Computed values

At the r2SCAN+rVV10 level, the (010) surface of KAc2Pd2Pt (Cmcm) shows a specific surface energy of 0.20 J/m2.

According to r2SCAN+D4, the (01-11) facet of Y2Ge3Cl12 (P-3) (remark: perhaps lowered by a distortion) has a specific surface energy of 0.19 J/m2.

According to DFT-r2SCAN, the (112) facet of NbPtSi (Pnma) has a specific surface energy of 1.98 J/m2.

According to DFT-PBE, the (111) facet of LiCaHf2Sn2 (P-4m2) has a specific surface energy of 0.51 J/m2.

According to r2SCAN+rVV10, the (001) facet of Nb2Sn5 (F222) (another cut) has a specific surface energy of 0.55 J/m2.

At the r2SCAN+rVV10 level, the (211) facet of Cs2YbI2Br2 (I4/mmm) shows a specific surface energy of 0.24 J/m2.

According to r2SCAN+rVV10, the (001) facet of Zr12P13Se11 (Pmm2) has a specific surface energy of 0.41 J/m2.

At the DFT-r2SCAN level, the (100) facet of TaSbO5 (P-1) shows a specific surface energy of 1.08 J/m2.

According to rev-vdW-DF2, the (010) facet of Cu2HfBr6 (C2/m) has a specific surface energy of 0.12 J/m2.

At the DFT-r2SCAN level, the (101) facet of DyNiSi (Pnma) (no spin) shows a specific surface energy of 1.17 J/m2.

Experimentally, Y2O3 (cubic, Ia-3) has a mean surface energy of 1.66 J/m² (surface enthalpy). At the DFT-r2SCAN level, the (01-11) facet of hexagonal yttrium oxide (P-3m1) shows a specific surface energy of 1.04 J/m2.

According to DFT-PBE, the (210) surface of BaSi2 (P4332) has a specific surface energy of 0.64 J/m2.

According to DFT-r2SCAN, the (110) facet of SrPd3 (Pm-3m) has a specific surface energy of 0.85 J/m2.

At the DFT-PBE level, the (0001) surface of LaNiAs (P-6m2) (no spin) shows a specific surface energy of 1.27 J/m2.

According to r2SCAN+rVV10, the (221) surface of L12 Pt3Pb (Pm-3m) has a specific surface energy of 1.53 J/m2.

According to DFT-r2SCAN, the (112) surface of YbNi2B2C (I4/mmm) (no spin) has a specific surface energy of 1.72 J/m2.